* Na$_{6}$CdCl$_{8}$ (space group Fm$\bar{3}$m, No. 225), temperature: 150, grain: 20: r²SCAN r2SCAN-BTE phonon thermal conductivity at 150 K, maximised over all directions 3.01 W/(m K), mean κ$_{lat}$ at 150 K with no phonon–isotope scattering (r2SCAN phonon BTE) 3.06 W/(m K), 4-phonon to total scattering rate ratio for heat-carrying modes (phonon BTE, r2SCAN, 150 K) 8.4 %, thermal-conductivity-weighted median phonon mean free path at 150 K from r2SCAN BTE calculations 17.6 nm, r2SCAN-BTE κ$_{l}$ ∥ a at 150 K 3.01 W/(m K), lattice thermal conductivity along the b axis at 150 K (BTE, r2SCAN) 3.01 W/(m K)
* cubic BAs (space group F-43m), temperature: 150: r2SCAN+rVV10 r2SCAN-BTE phonon thermal conductivity at 150 K, maximised over all directions 3418.13 W/(m K), mean κ$_{lat}$ at 150 K with no phonon–isotope scattering (r2SCAN phonon BTE) 5893.46 W/(m K), 4-phonon to total scattering rate ratio for heat-carrying modes (phonon BTE, r2SCAN, 150 K) 4.91 %, thermal-conductivity-weighted median phonon mean free path at 150 K from r2SCAN BTE calculations 3674.7 nm, r2SCAN-BTE κ$_{l}$ ∥ a at 150 K 3418.13 W/(m K), lattice thermal conductivity along the b axis at 150 K (BTE, r2SCAN) 3418.13 W/(m K)
* Be$_{4}$TeO$_{7}$ (space group F$\bar{4}$3m, No. 216), temperature: 150: r²SCAN r2SCAN-BTE phonon thermal conductivity at 150 K, maximised over all directions 229.32 W/(m K), mean κ$_{lat}$ at 150 K with no phonon–isotope scattering (r2SCAN phonon BTE) 280.23 W/(m K), 4-phonon to total scattering rate ratio for heat-carrying modes (phonon BTE, r2SCAN, 150 K) 1.0 %, thermal-conductivity-weighted median phonon mean free path at 150 K from r2SCAN BTE calculations 1129.0 nm, r2SCAN-BTE κ$_{l}$ ∥ a at 150 K 229.32 W/(m K), lattice thermal conductivity along the b axis at 150 K (BTE, r2SCAN) 229.32 W/(m K)
* zinc-blende CdSe (space group F-43m), temperature: 150: r2SCAN+rVV10 r2SCAN-BTE phonon thermal conductivity at 150 K, maximised over all directions 18.66 W/(m K), mean κ$_{lat}$ at 150 K with no phonon–isotope scattering (r2SCAN phonon BTE) 20.67 W/(m K), 4-phonon to total scattering rate ratio for heat-carrying modes (phonon BTE, r2SCAN, 150 K) 29.0 %, thermal-conductivity-weighted median phonon mean free path at 150 K from r2SCAN BTE calculations 382.6 nm, r2SCAN-BTE κ$_{l}$ ∥ a at 150 K 18.66 W/(m K), lattice thermal conductivity along the b axis at 150 K (BTE, r2SCAN) 18.66 W/(m K)